Calculated properties

[r2SCAN+U] Cu2Co3MnO8 (P213, cubic): Mn atomic magnetic moment μ(Mn) = 2.78 μB
[r2SCAN+rVV10] Rb4LiCe3Se8 (R-3m, rhombohedral): Ce atomic magnetic moment μ(Ce) = 0.42 μB
[r²SCAN] La2Mg4CoRh (Amm2, orthorhombic): Co atomic magnetic moment μ(Co) = 1.63 μB
[r2SCAN+U+rVV10] AgVCl5 (C2/c, monoclinic): V atomic magnetic moment μ(V) = 0.91 μB
[r²SCAN] Na3LuF7 (Cm, monoclinic): Lu atomic magnetic moment μ(Lu) = 0.10 μB
[r²SCAN] NaLiTcF6 (P-31c, trigonal): Tc atomic magnetic moment μ(Tc) = 1.74 μB, F atomic magnetic moment μ(F) = 0.07 μB
[r2SCAN+U] CaCuMg6O8 (P4/mmm, tetragonal): Cu atomic magnetic moment μ(Cu) = 0.65 μB
[r2SCAN+rVV10] Tl3CePu2S6 (C2/m, monoclinic): Ce atomic magnetic moment μ(Ce) = 1.01 μB, Pu atomic magnetic moment μ(Pu) = 4.72 μB
[r²SCAN] VPd5As (P4/mmm, tetragonal): V atomic magnetic moment μ(V) = 2.00 μB
[r2SCAN+U] MgInNpCl6 (P-31c, trigonal): Np atomic magnetic moment μ(Np) = 3.71 μB
[r2SCAN+U] Ag3MnF6 (P21/c): Mn atomic magnetic moment μ(Mn) = 3.33 μB
[r²SCAN] Ag3MnCr8S16 (R3m, rhombohedral): Mn atomic magnetic moment μ(Mn) = 4.02 μB
[r2SCAN+U+rVV10] Rb6MnI8 (R-3, rhombohedral): Mn atomic magnetic moment μ(Mn) = 4.67 μB
[r2SCAN+U+rVV10] Rb2CdCrCl6 (I4/mmm, tetragonal): Cr atomic magnetic moment μ(Cr) = 3.44 μB
[r²SCAN] La10US16 (P-4, tetragonal): U atomic magnetic moment μ(U) = 2.64 μB
[r²SCAN] ZrVPd6 (P4/mmm, tetragonal): Zr atomic magnetic moment μ(Zr) = -0.03 μB, V atomic magnetic moment μ(V) = 1.81 μB
[r²SCAN] UB2 (P6/mmm): U atomic magnetic moment μ(U) = 1.02 μB
[r2SCAN+U+rVV10] Tl2BaMnCl6 (P21/c): Mn atomic magnetic moment μ(Mn) = 4.50 μB
[r2SCAN+U] Rb2PbCoO4 (I-4, tetragonal): Co atomic magnetic moment μ(Co) = 2.48 μB, O atomic magnetic moment μ(O) = 0.05 μB
[r²SCAN] Rb2MnIr3O12 (R-3m, rhombohedral): Mn atomic magnetic moment μ(Mn) = -2.32 μB, Ir atomic magnetic moment μ(Ir) = 0.60 μB
[r²SCAN] Ni2Pt (Pnma, orthorhombic): Pt atomic magnetic moment μ(Pt) = 0.37 μB
[r²SCAN] Y12Co6Pb (Im-3, cubic): Y atomic magnetic moment μ(Y) = -0.13 μB, Co atomic magnetic moment μ(Co) = 0.96 μB
[r2SCAN+U] MgUF6 (Fm-3m, cubic): U atomic magnetic moment μ(U) = 1.67 μB
[r²SCAN] W3Mo4Cr (P4/mmm, tetragonal): Cr atomic magnetic moment μ(Cr) = 0.71 μB